## Lu3YMg2B4 (P-3m1)
r2SCAN meta-GGA results
density: 6.77 g/cm³
energy above competing phases: 83 meV/atom
cohesive energy: 4.94 eV/atom
states at Fermi level: 0.54 per eV per atom

## Na2SnBi (P4/mmm)
DFT (PBEsol) results
density: 5.81 g/cm³
states at Fermi level: 0.43 per eV per atom

## TaVO5 (Cmcm)
r2SCAN+rVV10 results
density: 6.21 g/cm³
cohesive energy: 6.63 eV/atom

## GaSe (P-6m2)
r2SCAN+rVV10 results
density: 5.03 g/cm³
energy above competing phases: -90 meV/atom
cohesive energy: 3.54 eV/atom
measured: GaSe (hexagonal): density = 5.03 g/cm³ (300 K)